First-principles data

| Formula | Case | Theory | Remark | Result |
|---|---|---|---|---|
| W(110) (clean surface) | reaction AlMe2(OiPr) → AlC4H10O* + CH3* (AlMe2(OiPr) = isopropoxodimethylaluminium) at a full inhibitor layer of butanethiol (bound by BuSH → C4H9* + S* + ½ H2; 2.7 per nm²), at a gas pressure of 10 Pa, in a 1.48 nm² simulation cell | transition-state theory on rev-vdW-DF2//r²SCAN+rVV10 | not checked against measurements; from a constrained structure, not a true saddle; the inhibitors move aside, over an unknown barrier; the product can fall back, so it assumes a further step that takes 1 s; the top may be a constrained point on the way into the layer; with estimated vibrations | log10 of net reaction events per site per second at 150 °C, disregarding competing reactions -3.6; log10 of net reaction events per site per second at 250 °C, disregarding competing reactions -3.4; log10 of net reaction events per site per second at 350 °C, disregarding competing reactions -4.6 |
| bare Cu(111) | reaction Hf(NMe2)4 → C8H23HfN4* + H* (by C-H scission; Hf(NMe2)4 = tetrakis(dimethylamido)hafnium) at a full inhibitor layer of 1-hexyne (bound by BuCCH → C6H9* + ½ H2; 6.1 per nm²), less one molecule per cell,, 1.48 nm² cell, gas at 10 Pa | transition-state theory on optB88-vdW//r²SCAN+rVV10 | not checked against measurements; a surface atom is drawn up, over an unknown barrier; from a constrained structure, not a true saddle; the final products' energy is unknown; with estimated vibrations | log10 of net reaction events per site per second at 150 °C, disregarding competing reactions -39.1; log10 of net reaction events per site per second at 250 °C, disregarding competing reactions -32.7; log10 of net reaction events per site per second at 350 °C, disregarding competing reactions -28.3 |
| Pt(111) (clean surface) | reaction Mo(NMe2)4 → Mo(NMe2)3* + NMe2* (Mo(NMe2)4 = tetrakis(dimethylamido)molybdenum), at a gas pressure of 10 Pa, in a 1.07 nm² simulation cell | transition-state theory on rev-vdW-DF2//r²SCAN+rVV10 | this method missed its lab check on sticking probabilities; a higher saddle may lie on the way; crowded by its periodic images; its electronic state is in doubt; other bonds change too; the product can fall back, so it assumes a further step that takes 1 s | log10 of net reaction events per site per second at 150 °C, disregarding competing reactions 0.3; log10 of net reaction events per site per second at 250 °C, disregarding competing reactions 0.6; log10 of net reaction events per site per second at 350 °C, disregarding competing reactions 0.8; log10 of net reaction events per site per second at 450 °C, disregarding competing reactions 0.9 |
| a-SiO₂ with an OH site density of 4.1 sites/nm² | reaction O-H* + MoO2Cl2 → O-MoO2Cl* + HCl at a full inhibitor layer of bis(dimethylamino)dimethylsilane (bound by SiMe2(NMe2)2 + H* → SiC4H12N* + C2H7N; 2.1 per nm²), at a gas pressure of 10 Pa, in a 1.45 nm² simulation cell | transition-state theory on optB88-vdW//r²SCAN+rVV10 | not checked against measurements; one patch of a glass that a learned potential made; the slab has a lower form; with estimated vibrations | log10 of net reaction events per site per second at 250 °C, disregarding competing reactions -0.4; log10 of net reaction events per site per second at 400 °C, disregarding competing reactions -0.4; log10 of net reaction events per site per second at 550 °C, disregarding competing reactions -0.4 |
| clean TiN(100) surface | reaction W(CO)6 → W(CO)5* + CO* at a full inhibitor layer of butanethiol (bound by BuSH → C4H9S* + ½ H2; 5.6 per nm²), less one molecule per cell,, at a gas pressure of 10 Pa, in a 1.78 nm² simulation cell | transition-state theory on rev-vdW-DF2//r²SCAN+rVV10 | not checked against measurements; a structure isn't fully relaxed; an unconfirmed saddle; other bonds change too; the product can fall back, so it assumes a further step that takes 1 s; the reference layer relaxed to a lower form; with estimated vibrations | log10 of net reaction events per site per second at 150 °C, disregarding competing reactions -34.1; log10 of net reaction events per site per second at 250 °C, disregarding competing reactions -28.4; log10 of net reaction events per site per second at 350 °C, disregarding competing reactions -26.0 |
| a-HfO₂ with an OH site density of 6.7 sites/nm² | reaction [C2H3O2]* + Hf(MeCp)2Me2 → Me* + [C2H3O2]Hf(MeCp)2Me* (Hf(MeCp)2Me2 = dimethylbis(methylcyclopentadienyl)hafnium) at a full inhibitor layer of acetic acid (bound by AcOH + OH* → C2H3O2* + H2O; 6.7 per nm²), less one molecule per cell,, at a gas pressure of 10 Pa, in a 1.19 nm² simulation cell | transition-state theory on r²SCAN+rVV10 | not checked against measurements; one patch of a glass that a learned potential made; the product can fall back, so it assumes a further step that takes 1 s; with estimated vibrations | log10 of net reaction events per site per second at 150 °C, disregarding competing reactions -21.8; log10 of net reaction events per site per second at 250 °C, disregarding competing reactions -20.5; log10 of net reaction events per site per second at 350 °C, disregarding competing reactions -19.7 |
| a-Si₃N₄ slab terminated by NH₂ (4.3 nm⁻²) and NH (4.3 nm⁻²) | reaction [C5H9O2]* + HfCp(NMe2)3 → NMe2* + [C5H9O2]Hf(C5H5)(NMe2)2 (HfCp(NMe2)3 = (cyclopentadienyl)tris(dimethylamido)hafnium) at a full inhibitor layer of pivalic acid (bound by tBuCOOH + NH2* → C5H9O2* + NH3; 3.4 per nm²), at a gas pressure of 10 Pa, in a 1.16 nm² simulation cell | transition-state theory on optB88-vdW//r²SCAN+rVV10 | not checked against measurements; from a constrained structure, not a true saddle; its edge-sharing tetrahedra may be unusually reactive; one patch of a glass that a learned potential made; other bonds change too; the final products' energy is unknown; the slab has a lower form; with estimated vibrations | log10 of net reaction events per site per second at 150 °C, disregarding competing reactions -72.7; log10 of net reaction events per site per second at 250 °C, disregarding competing reactions -59.6; log10 of net reaction events per site per second at 350 °C, disregarding competing reactions -50.7 |
| amorphous Al2O3 with 7.2 OH per nm² | reaction O-H* + MoO2Cl2 → O-MoO2Cl* + HCl at a full inhibitor layer of (dimethylamino)trimethylsilane (bound by SiMe3(NMe2) + H* → SiC3H9* + C2H7N; 2.7 per nm²), 1.11 nm² cell, gas at 10 Pa | transition-state theory on optB88-vdW//r²SCAN+rVV10 | not checked against measurements; one patch of a glass that a learned potential made; the slab has a lower form; with estimated vibrations | log10 of net reaction events per site per second at 250 °C, disregarding competing reactions -1.0; log10 of net reaction events per site per second at 400 °C, disregarding competing reactions -1.0; log10 of net reaction events per site per second at 550 °C, disregarding competing reactions -0.9 |
| amorphous Ta₂O₅ substrate (OH density 4.7/nm²) after the Ru(EtCp)2 precursor chemisorbs on O-H* and loses one ligand as EtCpH to leave O-Ru(EtCp)* | reaction Ru(EtCp)* + H2 → RuH* + EtCpH, at a gas pressure of 10 Pa, in a 1.27 nm² simulation cell | transition-state theory on rev-vdW-DF2//r²SCAN+rVV10 | not checked against measurements; a lower path may exist; a structure isn't fully relaxed; one patch of a glass that a learned potential made; other bonds change too; the adsorbed molecule has a nearly broken bond; the product can fall back, so it assumes a further step that takes 1 s; the saddle covers only part of the step; the slab has a lower form; with estimated vibrations | log10 of net reaction events per site per second at 150 °C, disregarding competing reactions -15.6; log10 of net reaction events per site per second at 250 °C, disregarding competing reactions -14.9; log10 of net reaction events per site per second at 350 °C, disregarding competing reactions -14.4; log10 of net reaction events per site per second at 450 °C, disregarding competing reactions -14.0 |
| bare Ru(0001) | reaction Ru(PhEt)(Et-chd) → Ru(PhEt)* + Et-chd* (Ru(PhEt)(Et-chd) = (1-ethyl-1,4-cyclohexadiene)(ethylbenzene)ruthenium) at a full inhibitor layer of acetic acid (bound by AcOH → C2H3O2* + ½ H2; 7.6 per nm²), less one molecule per cell,, 1.57 nm² cell, gas at 10 Pa | transition-state theory on optB88-vdW//r²SCAN+rVV10 | not checked against measurements; a surface atom is drawn up, over an unknown barrier; from a constrained structure, not a true saddle; its electronic state is in doubt; the final products' energy is unknown; with estimated vibrations | log10 of net reaction events per site per second at 150 °C, disregarding competing reactions -77.5; log10 of net reaction events per site per second at 250 °C, disregarding competing reactions -62.7; log10 of net reaction events per site per second at 350 °C, disregarding competing reactions -52.7 |
| a-TiO₂ with an OH site density of 4.1 sites/nm² | reaction O-H* + Ti(NMe2)4 → O-Ti(NMe2)3* + HNMe2 (Ti(NMe2)4 = tetrakis(dimethylamido)titanium) at a full inhibitor layer of (dimethylamino)trimethylsilane (bound by SiMe3(NMe2) + H* → SiC3H9* + C2H7N; 3.4 per nm²), less one molecule per cell,, at a gas pressure of 10 Pa, in a 1.46 nm² simulation cell | transition-state theory on rev-vdW-DF2//r²SCAN+rVV10 | not checked against measurements; one patch of a glass that a learned potential made; with estimated vibrations | log10 of net reaction events per site per second at 150 °C, disregarding competing reactions 4.0; log10 of net reaction events per site per second at 250 °C, disregarding competing reactions 2.7; log10 of net reaction events per site per second at 350 °C, disregarding competing reactions 1.6 |
| OH-terminated a-WO₃ (4.1 OH/nm²) as a model for tungsten native oxide | reaction O-H* + HfCl4 → O-HfCl3* + HCl, at a gas pressure of 10 Pa, in a 1.46 nm² simulation cell | transition-state theory on rev-vdW-DF2//r²SCAN+rVV10 | this method missed its lab check on sticking probabilities; one patch of a glass that a learned potential made | log10 of net reaction events per site per second at 150 °C, disregarding competing reactions 4.2; log10 of net reaction events per site per second at 250 °C, disregarding competing reactions 4.1; log10 of net reaction events per site per second at 350 °C, disregarding competing reactions 3.9; log10 of net reaction events per site per second at 450 °C, disregarding competing reactions 3.6 |
| Mo(110) (clean surface) | reaction [C4H9S]* + GaMe3 → Me* + [C4H9S]GaMe2 (GaMe3 = trimethylgallium) at a full inhibitor layer of butanethiol (bound by BuSH → C4H9S* + ½ H2; 5.9 per nm²), less one molecule per cell,, at a gas pressure of 10 Pa, in a 1.54 nm² simulation cell | transition-state theory on rev-vdW-DF2//r²SCAN+rVV10 | not checked against measurements; from a constrained structure, not a true saddle; the top may be a constrained point on the way into the layer; with estimated vibrations | log10 of net reaction events per site per second at 150 °C, disregarding competing reactions -13.0; log10 of net reaction events per site per second at 250 °C, disregarding competing reactions -10.8; log10 of net reaction events per site per second at 350 °C, disregarding competing reactions -9.2 |
| Mo native oxide, modeled as a-MoO₃ with 4.1 OH/nm² | reaction RuO4 → RuO4 (which only trades O with the surface, and is left with no bond to it), at a gas pressure of 10 Pa, in a 1.46 nm² simulation cell | transition-state theory on HSE06-D3(BJ)//r²SCAN+rVV10 | r2SCAN+rVV10 missed its lab check on sticking probabilities; a product has no bond to the surface, and might desorb; an upper limit; from a constrained structure, not a true saddle; one patch of a glass that a learned potential made; the product can fall back, so it assumes a further step that takes 1 s; with estimated vibrations | log10 of net reaction events per site per second at 150 °C, disregarding competing reactions -11.7; log10 of net reaction events per site per second at 250 °C, disregarding competing reactions -9.2; log10 of net reaction events per site per second at 350 °C, disregarding competing reactions -9.0; log10 of net reaction events per site per second at 450 °C, disregarding competing reactions -9.3 |